First-principles data

Within ωB97M-V//r2SCAN+rVV10, the reaction O-H* + HfCp(OMe)3 → O-Hf(C5H5)(OMe)2* + MeOH (HfCp(OMe)3 = (cyclopentadienyl)trimethoxohafnium) at a full inhibitor layer of (dimethylamino)trimethylsilane (bound by SiMe3(NMe2) + H* → SiC3H9* + C2H7N; 2.8 per nm²) on amorphous SiO2 with 4.1 OH/nm² (1.45 nm² of surface per supercell) (remark: not checked against measurements; one patch of a glass that a learned potential made; the slab has a lower form) is found to have an apparent activation energy relative to the separated reactants of 0.42 eV, an energy barrier with respect to the adsorbed state of 1.26 eV, an inhibitor-induced shift in transition-state energy (inhibited minus uninhibited surface, each at its best site) of 1.49 eV, a reaction energy from the separated reactants to the adsorbed products of 0.21 eV and a reaction energy between isolated reactants and isolated products of 0.53 eV.